DFT results

BaZnGa (C2/m) | r²SCAN | shear modulus G: 15.9 GPa | Young's modulus of elasticity: 41.0 GPa | ν: 0.29 | crystal density: 5.55 g/cc | B: 31.5 GPa | universal elastic anisotropy index: 3.2
La4IrCu3 (Pmm2) | r²SCAN | average Bader volume per La atom: 25.0 Å^3 | average Bader volume per Ir atom: 28.7 Å^3 | average Bader volume per Cu atom: 23.3 Å^3
Rh₂GeAs (#31) | r²SCAN | ΔEf: -0.59 eV/atom
CuGa₃As₂Se₂ (#115) | HSE | computed smallest direct band-gap energy Eg,dir: 0.97 eV | computed Eg (with SOC): 0.89 eV | computed lowest direct bandgap including spin-orbit interaction: 0.89 eV
CuMnSb2Se5 (Cmc21) | r2SCAN+rVV10 | C44: 15.2 GPa | C55: 20.7 GPa | C66: 15.8 GPa
Rb₆HgO₄ (#186) | r²SCAN | Rb 4p electron count per atom (filled states): 6.0 | occupied Rb 4p band centre relative to the VBM: -10.80 eV | Hg 5d electron count per atom (filled states): 9.9 | occupied Hg 5d band centre relative to the VBM: -5.22 eV | O 2p electron count per atom (filled states): 5.3 | occupied O 2p band centre relative to the VBM: -0.54 eV
Mg₅Au₃In (#193) | r²SCAN | average Bader volume per Mg atom: 6.4 Å^3 | average Bader volume per Au atom: 38.6 Å^3 | average Bader volume per In atom: 23.0 Å^3
VSe₃ (#11) | HSE | computed Eg: 0.00 eV
SrAcB₁₂ (#225) | r²SCAN | Sr 4d PDOS at EF (states/eV/Sr atom): 0.10 | Ac 6d PDOS at EF (states/eV/Ac atom): 0.25 | Ac 5f PDOS at EF (states/eV/Ac atom): 0.058 | B 2p PDOS at EF (states/eV/B atom): 0.042
ThAg₂ (#191) | r²SCAN | electric field gradient (EFG) Vzz at thorium nuclei: 41.7 ×10²¹ V/m² | asymmetry parameter of the electric field gradient at Th: 0.00 | Th NQCC (absolute value): 3134 MHz | Th NQR frequency ν_NQR (highest line): 940 MHz | electric field gradient (EFG) Vzz at silver nuclei: 12.0 ×10²¹ V/m² | asymmetry parameter of the electric field gradient at Ag: 0.00
SrAlSi (#194) | r²SCAN | Re(ε) at 633 nm: 8.8 | dielectric loss factor ε″ at 633 nm wavelength: 5.1
PtAgIn₄ (#123) | r²SCAN | interband ε2 at 0.5 eV: 48 | interband ε2 at 0.75 eV: 31 | interband ε2 at 1 eV: 27 | interband ε2 at 1.25 eV: 20 | interband ε2 at 1.5 eV: 15 | interband ε2 at 2 eV: 17
Rb₃Sc₂TiSe₆ (#12) | r2SCAN+rVV10 | Ti atomic magnetic moment μ(Ti): 0.84 Bohr magnetons
Y₂In₅Ge (#47) | r²SCAN | incompressibility: 63 GPa
ordered IrSn₀.₅Ge₀.₅ (#59) | r²SCAN (remark: metallic, and in good metals electrons carry most of the heat) | B/G ratio: 2.86 | compressional wave velocity: 4.46 km s⁻¹ | transverse speed of sound: 2.18 km s⁻¹ | average speed of sound: 2.45 km s⁻¹ | Debye temperature: 281 K | glass limit of κ_lat: 0.73 W/(m·K)
Ba₄IrSn (#15) | r²SCAN | computed Eg: 0.00 eV
SmPtGa (#62) | r²SCAN | interband ε2 at 0.5 eV: 77 | interband ε2 at 0.75 eV: 62 | interband ε2 at 1 eV: 45 | interband ε2 at 1.25 eV: 30 | interband ε2 at 1.5 eV: 17 | interband ε2 at 2 eV: 12
Zr₄Ag₃Au (#99) | r²SCAN | worst-axis ρ0λ: 16.7 ×10⁻¹⁶ Ω m²
YCu6Al5 (Fddd) | r²SCAN | bare conduction-electron plasma energy Ep: 3.76 eV | lowest principal unscreened plasma frequency: 3.56 eV | position of the lowest plasmon resonance: 15.66 eV | plasmonic FOM (−Re ε/Im ε) at 633 nm: 0.06 | solar-weighted absorptance of an optically thick sample: 38 % | daylight transmission at 10 nm thickness: 18 %
Gd(OH)Se (P21/m) | r²SCAN | O NQCC (absolute value): 6.80 MHz | O NQR frequency ν_NQR (highest line): 2.04 MHz | electric field gradient (EFG) Vzz at hydrogen nuclei: 4.04 ×10²¹ V/m² | asymmetry parameter of the electric field gradient at H: 0.01 | H NQCC (absolute value): 0.279 MHz | H NQR frequency ν_NQR (highest line): 0.210 MHz
Mg₂Al₅ (#15) | r²SCAN | hyperbolic spectral bandwidth Δ(ħω): 0.00 eV | mean imaginary part of the interband dielectric function from 800 to 2500 nm: 91
KTl₂AsBr₆ (#148) | r2SCAN+rVV10 | computed Eg: 3.14 eV
NaEuMo₂O₈ (#82) | r²SCAN | opposite-spin valence band edge below the VBM: 0.12 eV | CBM offset between the two spin channels: 3.13 eV
MnNi2Pd (P4/mmm) | r²SCAN | σ_abs/V for a small spherical nanoparticle in water at λ = 400–700 nm: 12 μm²/μm³ | σ_abs/V for a small spherical nanoparticle in water at λ = 700–1350 nm: 5.7 μm²/μm³
CdInAlCl₆ (#149) | r2SCAN+rVV10 shifted to the HSE06 gap | photon energy at which the direct absorption coefficient reaches 1 μm⁻¹: 4.27 eV | computed E_onset − Eg: 0.20 eV | photon energy at which the direct absorption coefficient reaches 10 μm⁻¹: 4.50 eV | 589 nm absorption coefficient due to k-conserving transitions: 0.00 per μm | limiting efficiency of a 0.5-micrometre-thick solar cell based on the direct absorption spectrum: 0.0 %
Sc₃P₂Te (#194) | r²SCAN | V/N: 20.8 Å³ per atom
FeNi₆Rh (#187) | r²SCAN | mean imaginary part of the interband dielectric function from 800 to 2500 nm: 44
Hf2Cu2Be15 (R-3m) | r²SCAN | computed Eg (with SOC): 0.00 eV
TlCdMnBr5 (C2/c) | r2SCAN+U+rVV10 | electric field gradient (EFG) Vzz at thallium nuclei: 11.8 ×10²¹ V/m² | asymmetry parameter of the electric field gradient at Tl: 0.23 | electric field gradient (EFG) Vzz at cadmium nuclei: -7.41 ×10²¹ V/m² | asymmetry parameter of the electric field gradient at Cd: 0.34 | electric field gradient (EFG) Vzz at manganese nuclei: -1.65 ×10²¹ V/m² | asymmetry parameter of the electric field gradient at Mn: 0.69
BiCoPa₂O₈ (#82) | r2SCAN+U | Bi 6s electron count per atom (filled states): 1.8 | occupied Bi 6s band centre relative to the VBM: -7.67 eV | Bi 6p electron count per atom (filled states): 1.1 | occupied Bi 6p band centre relative to the VBM: -4.37 eV | Co 3d electron count per atom (filled states): 6.8 | occupied Co 3d band centre relative to the VBM: -4.98 eV
CsCl-type NiGa | r²SCAN | ωp: 7.42 eV | rms electron group velocity at EF: 7.90 ×10⁵ m/s | product of resistivity and mean free path: 7.13 ×10⁻¹⁶ Ω m²
ordered Rb₀.₅Li₀.₅BBr₄ (#148) | r2SCAN+rVV10 | effective mass of electrons in the (001) plane: 0.95 m_0 | electron effective mass along c: 24 m_0